Computed values

bare monoclinic HfO2(001), surface Hf atom (bonded to 5 O, and to O of the adsorbate; 0.8 Å below the adsorbate-free surface's top heavy atom; one of 2 alike) beside intact adsorbed O3, coverage 0.95 per nm² by PBEsol ΔSCF on r2SCAN+rVV10 geometries (remark: its lab check passed, but had no case like this; the surface is metastable, as it has a lower form; at best metastable, as a reacted form is lower; a bond of the surface opens; less sure for a transition metal in a compound) => XPS chemical shift of Hf 4f7/2 from the substrate component 0.02 eV